Calculated properties

Task: estimate the PET-OMat-S (machine-learned potential) result for Ti4Nb4Si5Ge3 [Pm] (+0.75% uniaxial strain along [100]).
Answer: atomic volume 16.0 A^3/atom

Task: estimate the AM05 result for CInMn3 [Pm-3m, cubic] (spin-restricted).
Answer: atomic volume 11.2 A^3/atom